Simulation summary

Crystal & Case & Functional & Remark & Result \\
\hline
O_i in a melt-quenched a-InGaZnO4 model, dT/dt = -270 K/ps during the quench & at a site where it rests at charge 0 as a peroxide ion, with O bonded to Zn at 1.94 Å, Zn at 1.98 Å, and O bonded to Zn at 1.93 Å, In at 2.15 Å & HISS & a learned potential made the glass; not checked against measurements, and a related check on crystals missed; one site in one model & (0/2-) thermodynamic transition level below the conduction band edge 1.05 eV; (0/2-) thermodynamic transition level above the valence band edge 2.20 eV \\
gas-phase reaction Al(CH2CHCH2)I2 → AlHI2 + CH2CCH2 & - & CCSD(T)//PBE0-D3(BJ) & not checked against measurements & molar reaction enthalpy at 298 K 169.2 kJ/mol \\